DFT results

When an In atom (bonded to 5 O; 3.03 Å from the defect) at an O vacancy (charge +2; the missing O was bonded to 1 In and 2 Zn; nearest metals Zn at 1.9 Å, Zn at 2.2 Å, Zn at 2.6 Å, In at 3.0 Å and In at 3.4 Å) in amorphous In-Ga-Zn oxide (In:Ga:Zn = 1:1:4) is calculated with r²SCAN (remark: not checked against measurements; a learned potential made the glass; without the cell's charged background, about 0.2 eV higher per unit of positive charge; with the core hole its sign may differ), the initial-state ΔBE(In 1s) vs. the In mean in the defect-free film is -0.07 eV and the initial-state In 1s core-level binding energy shift relative to the same atom in the defect-free structure is -0.27 eV.
We ran HSE06 (partly with r2SCAN force constants) + T-matrix and Boltzmann transport on Ni on Ga's site in wurtzite GaN (space group P63mc) (charge -1, 2 unpaired electrons, no free-carrier scattering, 1e20 defects/cm³) (remark: the same calculation in r2SCAN missed its lab check on dopants that give free carriers; the defect's scattering is probably a little low; leaves out scattering by the defect's spin or reorientation; from a small supercell, whose images affect the defect strongly) and found that its phonon thermal conductivity normal to the c-axis at 300 K is 127 W/mK and its lattice thermal conductivity along the c axis at 300 K is 136 W/mK.
We ran r²SCAN on HfO2, polar orthorhombic Pca21 structure, O sublattice 3.12% vacant with no charge compensation ((111) film at 0% biaxial strain (Hf32O62 cell), homogeneous polar-to-reversed-polar path via tetragonal symmetry) (remark: the same calculation in r2SCAN+rVV10 missed its lab check; real films switch at far lower fields) and found that its intrinsic coercive field from the maximum slope of the switching path, forward is 19.0 MV/cm and its intrinsic coercive field from max. dE/dP along the path, backward switching is 20.5 MV/cm.
We ran harmonic transition-state theory on r2SCAN+rVV10//rev-vdW-DF2 on the step in which adsorbed Al(C2H5)3Cl and adsorbed NiCl react to give adsorbed Al(C2H5)2Cl and adsorbed Ni(C2H5)Cl on Al-terminated Ni2Al3(10-11) (remark: the same calculation in rev-vdW-DF2 missed its lab check on barriers) and found that its log10 of the forward rate coefficient in s⁻¹ per surface site at 200 °C, for unit coverages of the reactants is 0.3, its log10 of the forward rate coefficient in s⁻¹ per surface site at 300 °C, for unit coverages of the reactants is 2.4, its log10 of the forward rate coefficient in s⁻¹ per surface site at 400 °C, for unit coverages of the reactants is 3.8 and its log10 of the reverse rate coefficient in s⁻¹ per surface site at 300 °C, for unit coverages of the reacting species is -1.8.
We ran LAK on r2SCAN geometries on a Zn atom (bonded to 3 O and 1 H; to 4 O without the defect; 1.71 Å from the defect) at interstitial H (charge -1; as H on metal; nearest metals Zn at 1.6 Å, Zn at 1.7 Å, Zn at 2.5 Å, Zn at 3.0 Å and Ga at 3.0 Å) in non-crystalline Ga-Zn oxide of metal composition Ga:Zn = 1:5 (remark: such values missed their lab check; a learned potential made the glass; usually not the lowest form at this charge; includes a lasting rearrangement of the glass) and found that its QCC C_Q for Zn-67 is -15.6 MHz.
When O interstitial defect in amorphous Ga2O3 (charge -2, as an oxide ion, with O bonded to Ga at 1.88 Å, Ga at 1.89 Å, Ga at 2.01 Å) is calculated with r²SCAN (remark: a learned potential made the glass), the harmonic frequency of the defect's highest localized mode with the host clamped is 592 cm-1 and the Bader charge of that O is -1.34 e.
When the band of the bend of CH bonded to two C and Hf (mixed with the C-C stretch of CH bonded to two C; C-C stretch of CH3 bonded to C; the 3rd highest in wavenumber of 8 such; one mode per cell) at the reacting site after the step O-H* + Hf(MeCp)2Me(OMe) → O-Hf(MeCp)2(OMe)* + CH4 on hydroxylated (0001) surface of α-Al2O3 at a bridging OH coverage of 15.3 nm⁻² (computational cell 1.4 nm² in area) is calculated with PBEsol (remark: not checked against measurements; the product may have lower forms), the infrared intensity I⊥ (per cell, field perpendicular to the surface plane) is 0.8 km/mol.
We ran DD-PBE0 on HSE06 geometries on a nitrogen substitutional on oxygen complexed with a carbon substitutional on oxygen in monoclinic zirconium dioxide (space group P21/c) (charge 0, spin 1/2, on the O site with 4 Zr at a mean 2.21 Å and the O site with 3 Zr at a mean 2.09 Å, about C1 symmetry, nucleus: Zr with 6 O at 2.08 to 2.21 Å and 1 C at 2.46 Å, 3.04 Å from the atom with the most spin) (remark: this charge is never the stable one; the isotropic part lacks core polarization) and found that its ⁹¹Zr anisotropic hyperfine coupling constant b (A∥ = a + 2b) is -10.2 MHz.
We ran PBEsol ΔSCF on r2SCAN+rVV10 geometries on a surface Al atom (bonded to 3 N, and to Cl of the adsorbate; 1.7 Å below the adsorbate-free surface's top heavy atom; one of 2 alike) beside intact adsorbed TiCl4 on AlN(0001), with three F for every four top Al atoms (coverage 1.00 per nm²) (remark: its lab check passed, but had no case like this; the slab has an unscreened polarization field; the slab's own field lowers the top's lines by roughly 0.55 eV against the substrate's; its calibration, in a metal, may not carry over; a bond of the surface opens) and found that its EB(Al 2p3/2) (adsorbate-free surface E_vac = 0, calibrated to one experimental line) is 80.11 eV.
We ran rev-vdW-DF2 on CH3C(O)CC(CH3)O on the mixed cobalt/silicon-terminated CoSi2 (110) surface (remark: the surface itself rearranges) and found that its net QTAIM charge on the adsorbate is -2.36 e, its adsorption-induced work function change at a coverage of one adsorbate per 1.21 nm² is -0.29 eV and its highest-frequency harmonic mode of the adsorbate is 3076 cm-1.
We ran rev-vdW-DF2 on CH3 adsorbed on the Al/Cu-terminated (101) surface of θ-CuAl2 (remark: this method missed its lab check) and found that its ΔE_ads (negative for stable adsorption) is -2.19 eV and its formation energy referenced to gas-phase CH4 and H2 is 0.27 eV.
We ran PBEsol on a single Au adatom on monolayer MoS2 under 3% of biaxial tension (remark: the same calculation in r2SCAN+rVV10 missed its lab check on barriers) and found that its lowest hopping diffusion barrier is 0.040 eV.
We ran LDA on Zn-Ge co-doped wurtzite AlN with 25% Zn and 25% Ge on the cation sites (σ = 0, Al24Zn12Ge12N48 SQS (one configuration), lowest path found for P reversal of 48 f.u., no constraint on the path) (remark: not checked against measurements) and found that its switching barrier Eb is 103.7 meV per formula unit.
We ran rev-vdW-DF2 on the band of the bend of OH bonded to In and Zn (the higher in wavenumber of 2 such; one mode per cell) at the reacting site after the step O-H* + O-SiH2(NEt2)* → (O)2SiH2* + HNEt2 (earlier: SiH2(NEt2)2 binds at O-H and loses NEt2 as HNEt2) on amorphous InGaZnO4 surface carrying 6.9 × 10¹⁴ OH/cm² (computational cell 1.2 nm² in area) (remark: such values missed their lab check in r2SCAN+rVV10; one small patch, and a learned potential made the glass; the product may have lower forms) and found that its harmonic vibrational frequency is 857 cm-1.
We ran r2SCAN + Landauer transport on the bcc W Σ7(321)[-111] symmetric tilt GB with H solute (interstitial segregant, 5.32 atoms/nm² of boundary) (remark: this method missed its lab check on pure metals' clean boundaries; may not be converged) and found that its segregation-induced change in GB specific resistance is 0 fΩ m², its specific resistance (resistance × area) is 1.17 fΩ m², its R̄ is 49.3 % and its areal Landauer conductance is 0.4207 ×10¹⁵ S/m².
We ran r²SCAN on an In atom (bonded to 6 O; 3.82 Å from the defect) at interstitial H (charge +1; as a hydroxyl; nearest metals In at 2.5 Å, In at 2.7 Å, Ga at 2.7 Å, In at 2.7 Å and In at 2.9 Å) in non-crystalline In-Ga oxide of metal composition In:Ga = 2:1 (remark: not checked against measurements; a learned potential made the glass; without the cell's charged background, about 0.2 eV higher per unit of positive charge; with the core hole its sign may differ) and found that its initial-state ΔBE(In 1s) vs. the In mean in the defect-free film is -0.19 eV and its initial-state In 1s core-level binding energy shift relative to the same atom in the defect-free structure is 0.02 eV.
We ran r2SCAN+rVV10 with HSE06 band edges on phosphorus at an interstitial site in MgZnSe2 (space group P-4m2) (alloy with ordered site occupancies, growth conditions best suited to forming the defect, μ_P − μ_P(elemental) = 0 eV) (remark: a lower state may be missing; an unsure finite-size correction; not checked against measurements) and found that its formation energy at the VBM for charge state +5 is 1.70 eV and its formation energy at the VBM for charge state +4 is 1.20 eV.
We ran PBEsol on an B interstitial at the Σ9 (221)/[1-10] symmetric tilt GB in CsCl-type RuAl (A = 0.80 nm² per solute) (remark: not checked against measurements; the fracture surfaces are metastable) and found that its Rice-Wang embrittlement energy per solute atom, signed negative for embrittlers and positive for cohesion enhancers, solute not redistributed after cleavage is -0.32 eV.
We ran RPBE//r2SCAN+rVV10 on the reaction HF(g) → HF(surface, split or whole) on HF/β-Si3N4(0001) (reconstructed, initially bare, HF coverage 1.3 nm⁻²) (periodic surface cell, 1.50 nm² in area) (remark: not checked against measurements; its edge-sharing tetrahedra may be unusually reactive) and found that its coverage-averaged reaction energy, 0 → this coverage is -3.64 eV and its average reaction energy from 0.7 per nm² to this coverage is -3.65 eV.
We ran one-shot HSE06 on r2SCAN+rVV10 orbitals and geometries on a freestanding HfO2 membrane with (111) faces and 6 cation layers, derived from the polar oIII polymorph (Pca2_1) (polar axis c, with 1 × (OH⁻ added on the positive face and H⁺ added on the negative face), doped with 1 Ti for Hf per 45 Å² cell, dopants in the outermost cation layer at the polarization's positive face) (remark: not checked against measurements) and found that its E_sol (from rutile TiO2, releasing m-HfO2) is 0.065 eV per Ti.
We ran optB88-vdW//rev-vdW-DF2 on the reaction SiH3N(CH3)2* → N(CH3)2* + SiH3* on Si-terminated C54-TiSi2(111) precovered with 4.4 CH3CH(CH3)O per nm² (slab area 1.36 × 10⁻¹⁴ cm² per cell) (remark: the same calculation in rev-vdW-DF2 missed its lab check on clean surfaces' barriers; the surface itself rearranges; the layer rearranges into a lower form than its reference; an adsorbed state may be short-lived; it may split as it lands; the layer has a lower arrangement that the search missed; counts from the reactant's rearranged layer; the top may be too high, as its layer is in a higher form than the reactant's; the search may have missed a lower arrangement of the layer) and found that its intrinsic activation energy of the surface step, from the adsorbed reactant is 3.08 eV.
When an O atom (in H5O3Si2; bonded to 2 O) of the adsorbed product of the step O-SiH2(SiH3)* + O3 → O-SiH(SiH3)(OOOH)* (earlier: Si3H8 binds at O-H and loses SiH3 as SiH4) on α-cristobalite SiO2(101) with 4.9 single silanols per nm² (coverage 0.61 per nm²) is calculated with PBEsol ΔSCF on r2SCAN+rVV10 geometries (remark: not checked against measurements; the product may have lower forms; less sure, as electrons probably drifted into a level that the hole pulls down), the core-level O 1s binding-energy shift relative to O bonded to 2 O in gaseous O3 is -6.84 eV.
We ran r2SCAN+rVV10 on a Cl atom (in AlCl2; bonded to Al; accepting 2 H bonds from O) of the adsorbed product of the step O-H* + AlCl3 → O-AlCl2* + HCl on amorphous HfO2 with 6.7 OH per nm² (coverage 0.84 per nm²) (remark: one small patch, and a learned potential made the glass; the product may have lower forms) and found that its bond length d(Cl-Al) is 2.18 Å, its shortest H···acceptor distance among hydrogen bonds accepted from O is 2.37 Å and its vertical distance above the highest heavy atom of the adsorbate-free surface is 0.4 Å.
We ran rev-vdW-DF2 on Pt(C2H5)F5 on the (111) surface of platinum (remark: this method missed its lab check) and found that its E_form using solid Pt and CH4, HF and H2 gases as references is 4.82 eV.
When an O atom (bonded to 1 In and 3 Zn at 1.94 to 2.30 Å) in non-crystalline In-Zn oxide of metal composition In:Zn = 2:1 (quenched structure 5, no defects) is calculated with r2SCAN with semicore states (remark: such values missed their lab check; a learned potential made the glass), the ¹⁷O QCC (C_Q) is -2.04 MHz.
We ran optB88-vdW//rev-vdW-DF2 on the reaction SiH3CH3* → CH3* + SiH3* on Si-terminated PtSi(011) (axes b < a < c) precovered with 17.7 Pt per nm² (slab area 1.58 × 10⁻¹⁴ cm² per cell) (remark: the same calculation in rev-vdW-DF2 missed its lab check on clean surfaces' barriers; only an estimate, as no saddle converged) and found that its ETS relative to the gas-phase reactant is 0.27 eV.
When Sn (tin) (space group I41/amd) (A5 (β-Sn) structure, shear system (010)[100], other stress components free to relax) is calculated with RPBE (remark: the structure may change to another form before the highest stress), the shear force per unit deformed area at 5.2% shear strain is 0.86 GPa, the shear force per unit deformed area at 5.7% shear strain is 0.92 GPa, the shear force per unit deformed area at 6.1% shear strain is 0.98 GPa, the shear force per unit deformed area at 7% shear strain is 1.10 GPa, the shear force per unit deformed area at 8.8% shear strain is 1.31 GPa and the shear force per unit deformed area at 10.5% shear strain is 1.46 GPa.
We ran r2SCAN ΔSCF on r2SCAN+rVV10 geometries on an O atom (in C5H5MgO3; bonded to 2 O) of the adsorbed product of the step O-Mg(C5H5)* + O3 → O-Mg(C5H5O3)* (earlier: MgCp2 binds at O-H and loses Cp as CpH) on hydroxylated MgO(111) (13.1 bridging OH/nm²) (coverage 1.09 × 10¹⁴ cm⁻²) (remark: not checked against measurements; the product may have lower forms; less sure, as electrons probably drifted into a level that the hole pulls down) and found that its core-level O 1s binding-energy shift relative to O bonded to 2 O in gaseous O3 is -10.33 eV and its final-state effect on the O 1s binding-energy shift with respect to O bonded to 2 O in gaseous O3 is -2.73 eV.
We ran r²SCAN on an extra Cl atom in amorphous TaC (in one cell, at the most stable site, with nearby atoms Ta 2.57, Ta 2.62, Ta 2.73, C 2.79, Ta 2.81, C 2.85, C 2.89, C 2.94, Ta 3.15 Å away) (remark: a most stable site has a host atom moved to another place, and a lower one may have been missed; a learned potential made the glass) and found that its vibrational frequency ν_min of Cl (lowest of 3 modes, fixed host) is 203 cm-1, its frequency of the second-lowest of the three chlorine vibrational modes with the host held fixed is 227 cm-1 and its frequency of the highest of three localized Cl vibrations with the host held fixed is 265 cm-1.
We ran r2SCAN+rVV10 on a surface Ti atom (bonded to 5 O, and to S of the adsorbate; 0.8 Å below the adsorbate-free surface's top heavy atom) beside intact adsorbed thiophene on clean anatase TiO2(101) surface (coverage 0.86 × 10¹⁴ cm⁻²) and found that its min. Ti-O bond distance is 1.81 Å, its longest Ti–O bond length is 2.04 Å and its surface–adsorbate Ti–S bond length is 2.88 Å.
We ran PBEsol on Ru (ruthenium) (space group Fm-3m) (under (111)[-1-12] shear, all other stress components relaxed) (remark: not checked against measurements; in r2SCAN an instability sets in before the peak) and found that its engineering shear strain at peak shear stress is 24.5 %.
We ran r2SCAN+rVV10 on a free-standing (111) film of 5 cation layers cut from cubic (fluorite, Fm-3m) CeO2 (at +2% biaxial strain, bare) (remark: this method missed its lab check) and found that its expansion (+) or contraction (−) of the 1–2 cation layer spacing relative to bulk (numbering starts at the outermost layer, both faces averaged) is -0.7 % and its expansion (+) or contraction (−) of the 2–3 cation layer spacing relative to bulk (numbering starts at the outermost layer, both faces averaged) is 0.1 %.